Compound  Symmetry  Method  Bulk modulus [GPa]
SrLaAg2Pb2  P-3m1, no. 164  DFT (PBEsol)  45